First-principles data

crystal, symmetry, system, method, lattice constant a [Å], lattice constant c [Å], density [g/cm³], mean distance to the nearest neighbour [Å]
ordered Sn₀.₅Ge₀.₅Se₀.₅Te₀.₅, R3̄m, "R3̄m-ordered, unlike-pair fraction 25%", DFT-r2SCAN, 4.237, 41.55, 6.136, 2.952